RPBE ΔSCF on r2SCAN+rVV10 geometries predicts that a surface W atom (bonded to 10 W, and to 2 C and Mo of the adsorbate; 0.1 Å above the adsorbate-free surface's top heavy atom) beside intact adsorbed Mo(C6H6)2 on adsorbate-free W (110) facet (adsorbate coverage of 0.88 per nm²) (remark: its lab check passed, but had no case like this; partly dissociated, with a bond stretched by over 18%) has a BE(W 4f7/2) relative to the Fermi edge with single-line experimental calibration of 31.37 eV and a binding energy offset of the tungsten 4f7/2 photoemission peak from the substrate's own peak of -0.03 eV.